Calculated properties

Compound, Symmetry, Case, Theory, Remark, Result
AlSe, P63mc, on the lattice of GaSe, HSE06+D3(BJ), -, calculated smallest direct gap 2.777 eV
C5Cl8F4N2O, C2/c, -, r²SCAN+rVV10, -, ρ_calc 2.265 g/cm3; average nearest-neighbor distance 1.569 Å; lattice parameter a 12.37 Å; cell length b 13.68 Å; length of lattice vector c 8.056 Å; conventional-cell β 94.10 °
InB4N3P2, R3m, -, PET-MAD-S 1.6 (machine-learned potential), -, K_0 198 GPa
carbon dioxide-I, -, -, rVV10, -, electron band mass 0.71 m₀
ZrTiSi, P-62m, -, DFT-r2SCAN, -, mean atomic volume 17.6 Å³ per atom
SrLi6Zn4, P-6m2, -, MACE-MPA-0 (machine-learned potential), -, polycrystalline shear modulus in the Voigt-Reuss-Hill approximation 11.95 GPa; VRH Young's modulus 30.62 GPa; stiffness matrix element C11 36.88 GPa; stiffness matrix element C12 16.76 GPa; stiffness matrix element C13 15.80 GPa; stiffness matrix element C33 39.73 GPa
Ta7Co, Im-3m, -, EAM (force field), -, K_0 175 GPa
MnAuZn6, P4/mmm, FM, vdW-DF-cx, -, electronic DOS in a window of about ±0.4 eV centered on the Fermi energy 0.353 states/eV per atom; electron spin polarization in an energy window around E_F -21.40 %; maximum site-projected spin moment 2.842 μB
Na2CdSiSe4, I-42m, -, DFT-HSE06, -, mean atomic volume 28.1 Å³ per atom
ordered Ga0.875Al0.125As0.25Sb0.75, Pm, -, TPSS, doubtful: it includes the strain energy of another functional's geometry, E_f -0.16 eV/atom
ordered Cs0.5Na0.5Br, P4/nmm, -, DFT-PBEsol, -, E_f -1.76 eV/atom
Sc3CoCu2, P4/mmm, -, DFT (LDA), doubtful: it includes the strain energy of another functional's geometry, E_f -0.32 eV/atom
Ba2Ag2ZnO2S2, I4/mmm, -, M08-HX, -, calculated smallest direct gap 4.655 eV
HgGeS, Pmn21, -, DFT-PBEsol, -, mean atomic volume 23.0 Å³ per atom
InSbS2, C2/m, -, DFT-HSE06, doubtful: it includes the strain energy of another functional's geometry, E_f -0.42 eV/atom
MgAl10O16, R3m, -, PBE0, -, calculated smallest direct gap 7.483 eV
Ba3SrGe2O6, P-3m1, "+2% biaxial strain in the (10-10) plane, other dimensions held", PET-OMat-S (machine-learned potential), -, E_strained − E_unstrained 5.737 meV/atom; mean in-plane stress σ_∥ (positive = tensile) 2.363 GPa
ordered La4PtSeTe0.5S1.5, C2/m, (100)-plane biaxial strain: -2.25%, DFT-PBEsol, -, mean atomic volume 25.9 Å³ per atom
C5H8O3, C2/c, -, rVV10, -, K_0 13 GPa
Fe2InSi, P4/mmm, FM, DFT-r2SCAN, doubtful: it relaxed to a cell whose proportions differ from the given one's by over 8%, E_f 0.13 eV/atom
Hf5TaSiC3, P3m1, -, PET-OMat-S (machine-learned potential), -, mean atomic volume 16.1 Å³ per atom
ordered Sn0.5Ge3.5C, I-4m2, under uniaxial strain of +1.5% in the [100] direction, DFT-PBEsol, -, mean atomic volume 19.1 Å³ per atom
RhPdAs, P4/nmm, -, DFT-r2SCAN, -, lattice parameter a 3.887 Å; length of lattice vector c 6.171 Å; ρ_calc 10.13 g/cm3; average nearest-neighbor distance 2.413 Å; d_min(Pd–first shell) 2.397 Å; longest center-to-vertex distance in the Pd coordination polyhedron 2.397 Å
Mn4CoGa, C2/m, -, DFT-PBEsol, doubtful, electronic DOS in a window of about ±0.2 eV centered on the Fermi energy 0.877 states/eV per atom; electron spin polarization in an energy window around E_F -6.85 %; maximum site-projected spin moment 1.971 μB